Calculated properties

A Ga atom (bonded to 5 O; 3.78 Å from the defect) at an O vacancy holding one H (charge -1; as H on metal; the missing O was bonded to 1 In, 1 Ga and 1 Zn; nearest metals Ga at 1.7 Å, In at 2.0 Å, Zn at 2.2 Å, Ga at 3.2 Å and Ga at 3.7 Å) in amorphous In-Ga-Zn oxide (In:Ga:Zn = 1:4:1) was studied in LAK on r2SCAN geometries (remark: such values missed their lab check; a learned potential made the glass; metals trap two of the electrons, and in HSE06 such forms are almost never as stable as charge +1), where its quadrupole interaction constant C_Q of the ⁷¹Ga nucleus equals 10.8 MHz.

Within DFT-r2SCAN, a Ga atom (bonded to 4 O; 3.35 Å from the defect) at an O vacancy (charge +2; the missing O was bonded to 2 Ga and 1 Zn; nearest metals Ga at 1.8 Å, Zn at 2.5 Å, Ga at 2.6 Å, Ga at 2.7 Å and Ga at 3.4 Å) in amorphous Ga-Zn mixed oxide with a molar Ga-to-Zn ratio of 1:1 (remark: such values missed their lab check; a learned potential made the glass; includes a lasting rearrangement of the glass; the sign means little, as η is near 1) is found to have a quadrupole interaction constant C_Q of the ⁷¹Ga nucleus of -18.4 MHz and an electric field gradient asymmetry parameter of 0.96.

Within LAK on r2SCAN geometries, a Ga atom (bonded to 4 O; 3.92 Å from the defect) at an O vacancy (charge +2; the missing O was bonded to 1 In, 1 Ga and 2 Zn; nearest metals Zn at 1.5 Å, Ga at 2.3 Å, In at 2.4 Å, Ga at 3.2 Å and Zn at 3.3 Å) in a-InGaZnO4 (low density, 5.53 g/cc) (remark: such values missed their lab check; a learned potential made the glass; the sign means little, as η is near 1) is found to have a quadrupole interaction constant C_Q of the ⁷¹Ga nucleus of 13.8 MHz.

A Ga atom (with a share of the trapped electrons; neighbours O at 1.83, 1.89 and 1.90 Å; nearest metal Zn at 2.58 Å; 1.59 Å from the defect) at an O vacancy (charge 0; the missing O was bonded to 1 Ga and 2 Zn; nearest metals Zn at 1.3 Å, Ga at 1.6 Å, Zn at 1.7 Å, Zn at 3.4 Å and Ga at 3.5 Å) in amorphous Ga-Zn mixed oxide with a molar Ga-to-Zn ratio of 1:2 was studied in LAK on r2SCAN geometries (remark: such values missed their lab check; a learned potential made the glass), where its quadrupole interaction constant C_Q of the ⁷¹Ga nucleus equals 11.4 MHz and its electric field gradient asymmetry parameter equals 0.63.

A Ga atom (bonded to 4 O; 3.59 Å from the defect) at an O vacancy holding two H (charge +2; as one H on metal and a hydroxyl; the missing O was bonded to 2 Ga and 1 Zn; nearest metals Ga at 1.8 Å, Ga at 1.9 Å, Zn at 3.2 Å, Ga at 3.4 Å and Ga at 3.5 Å) in amorphous Ga-Zn mixed oxide with a molar Ga-to-Zn ratio of 2:1 was studied in HSE06 on r2SCAN geometries (remark: such values missed their lab check; a learned potential made the glass), where its quadrupole interaction constant C_Q of the ⁷¹Ga nucleus equals 5.9 MHz.

A Ga atom (bonded to 5 O; 3.68 Å from the defect) at interstitial H (charge -1; as a hydroxyl; nearest metals Zn at 2.5 Å, Ga at 2.5 Å, Ga at 2.5 Å, Ga at 2.6 Å and Ga at 2.8 Å) in amorphous Ga-Zn oxide (Ga:Zn = 5:1) was studied in LAK on r2SCAN geometries (remark: such values missed their lab check; a learned potential made the glass; metals trap two of the electrons; includes a lasting rearrangement of the glass), where its quadrupole interaction constant C_Q of the ⁷¹Ga nucleus equals -16.2 MHz.

Within HSE06 on r2SCAN geometries, a Ga atom (bonded to 5 O; 3.19 Å from the defect) at an O vacancy holding one H (charge +1; as H on metal; the missing O was bonded to 3 Ga; nearest metals Ga at 1.9 Å, Ga at 2.1 Å, Ga at 2.1 Å, Ga at 3.0 Å and Ga at 3.2 Å) in am-Ga2O3 (remark: such values missed their lab check; a learned potential made the glass) is found to have a quadrupole interaction constant C_Q of the ⁷¹Ga nucleus of 17.5 MHz.

Within HSE06 on r2SCAN geometries, a Ga atom (bonded to 5 O at 1.85 to 2.04 Å) in amorphous In-Ga oxide (In:Ga = 1:2) (defect-free, quenched sample 7) (remark: such values missed their lab check; a learned potential made the glass) is found to have a quadrupole interaction constant C_Q of the ⁷¹Ga nucleus of -11.1 MHz.

A Ga atom (bonded to 5 O; to 4 O without the defect; 3.95 Å from the defect) at an O vacancy holding one H (charge +1; as H on metal; the missing O was bonded to 3 In and 1 Ga; nearest metals In at 2.1 Å, In at 2.3 Å, In at 2.3 Å, Ga at 2.4 Å and Ga at 3.7 Å) in amorphous multicomponent oxide with In, Ga and Zn cations in a mole ratio of 3:2:1 was studied in HSE06 on r2SCAN geometries (remark: such values missed their lab check; a learned potential made the glass), where its quadrupole interaction constant C_Q of the ⁷¹Ga nucleus equals -8.3 MHz.

A Ga atom (bonded to 4 O at 1.82 to 1.97 Å) in amorphous multicomponent oxide with In, Ga and Zn cations in a mole ratio of 5:1:6 (pristine, quenched model 6) was studied in HSE06 on r2SCAN geometries (remark: such values missed their lab check; a learned potential made the glass), where its quadrupole interaction constant C_Q of the ⁷¹Ga nucleus equals 26.0 MHz.

A Ga atom (with a share of the trapped electrons; neighbours O at 1.94, 1.99 and 2.13 Å; nearest metal Ga at 2.92 Å; 1.89 Å from the defect) at an O vacancy (charge 0; the missing O was bonded to 3 Ga; nearest metals Ga at 1.9 Å, Ga at 2.2 Å, Ga at 2.4 Å, Ga at 2.6 Å and Ga at 3.9 Å) in amorphous In-Ga mixed oxide with a molar In-to-Ga ratio of 1:5 was studied in DFT-r2SCAN (remark: such values missed their lab check; a learned potential made the glass; the sign means little, as η is near 1), where its quadrupole interaction constant C_Q of the ⁷¹Ga nucleus equals 26.3 MHz and its electric field gradient asymmetry parameter equals 0.99.

Within DFT-r2SCAN, a Ga atom (bonded to 4 O at 1.79 to 1.88 Å) in amorphous multicomponent oxide with In, Ga and Zn cations in a mole ratio of 2:3:1 (pristine, quenched model 7) (remark: such values missed their lab check; a learned potential made the glass) is found to have a quadrupole interaction constant C_Q of the ⁷¹Ga nucleus of -17.3 MHz and an electric field gradient asymmetry parameter of 0.29.